[r2SCAN meta-GGA] AuS, (10-10) film, about 10 Å thick: DOS near E_F (about ±0.2 eV) = 0.670 states/eV per atom
[r2SCAN meta-GGA] HfCu2P2(10-11) surface [P-3m1], 8.6 Å film: DOS near E_F (about ±0.2 eV) = 0.406 states/eV per atom
[r2SCAN meta-GGA] millerite (NiS), (11-20) facet, 14.1 Å film: DOS near E_F (about ±0.2 eV) = 0.364 states/eV per atom
[r2SCAN meta-GGA] pyrite-type AuSb2(001) surface, 13.3 Å film: DOS near E_F (about ±0.2 eV) = 0.354 states/eV per atom